First-principles data

PBEsol run on AsSbSeTe2, 2D sheet finished: average nearest-neighbor distance = 2.837 Å, height difference Δz between the highest and lowest atoms = 7.000 Å, cell parameter a = 4.032 Å, average of the 6 shortest interatomic distances from the As site = 2.809 Å
r2SCAN run on Ti3Zr3C2N4 (space group Pmm2, no. 25), +2.4% axial strain along [010] at fixed cross-section finished: average nearest-neighbor distance = 2.194 Å, shortest N–neighbor distance in the first coordination shell = 2.147 Å, distance from N to its farthest first-shell neighbor = 2.299 Å
HSE06 run on HgPb2S2Cl2 (space group C2/m, no. 12), (001) in-plane biaxial strain of +3%, no out-of-plane cell relaxation finished: average nearest-neighbor distance = 2.632 Å, shortest Cl–neighbor distance in the first coordination shell = 2.952 Å, distance from Cl to its farthest first-shell neighbor = 3.888 Å
HSE06 run on SrCaCu4O4 (strontium calcium copper oxide) (space group I-4m2, no. 119), [100]–[001] shear strain: +4.5% finished: average nearest-neighbor distance = 1.948 Å
r2SCAN run on ZrCu2Sn intermetallic (space group P63/mmc, no. 194), (0001) in-plane biaxial strain of -3.6%, no out-of-plane cell relaxation finished: average nearest-neighbor distance = 2.549 Å, shortest Cu–neighbor distance in the first coordination shell = 2.479 Å, distance from Cu to its farthest first-shell neighbor = 2.979 Å
PBEsol run on ordered Mg0.5Zn0.5O (space group I-42d, no. 122), (001) in-plane biaxial strain of +1.5%, no out-of-plane cell relaxation finished: average nearest-neighbor distance = 1.992 Å, shortest O–neighbor distance in the first coordination shell = 1.989 Å, distance from O to its farthest first-shell neighbor = 2.000 Å
r2SCAN run on Au2AgIn intermetallic (space group I4/mmm, no. 139), lattice fixed to that of Au2CuIn finished: average nearest-neighbor distance = 2.842 Å, average of the 12 shortest interatomic distances from the Ag site = 2.891 Å
HSE06+D3 run on Ga2Te2ClBr (space group Cm), on the lattice of Al2Te2ClBr finished: average nearest-neighbor distance = 2.366 Å, average distance from the Ga site to the atoms in its nearest-neighbour shell = 2.225 Å
PBEsol run on LiMnAu2 intermetallic (space group Fm-3m, no. 225), up-up-down-down spin configuration finished: average nearest-neighbor distance = 2.692 Å
HSE06 run on wurtzite MgTe, -4.5% axial strain along [11-20] at fixed cross-section finished: average nearest-neighbor distance = 2.749 Å, shortest Te–neighbor distance in the first coordination shell = 2.749 Å, distance from Te to its farthest first-shell neighbor = 2.766 Å
r2SCAN run on Pb5Si4C (space group Imm2, no. 44), lattice fixed to that of Sn5Si4C finished: average nearest-neighbor distance = 2.475 Å, average of the 4 shortest interatomic distances from the Pb site = 2.827 Å
HSE06 run on AgBaPSe4 (space group I-4, no. 82), lattice fixed to that of BaAgPS4 finished: average nearest-neighbor distance = 2.385 Å, average distance from the Se site to the atoms in its nearest-neighbour shell = 2.204 Å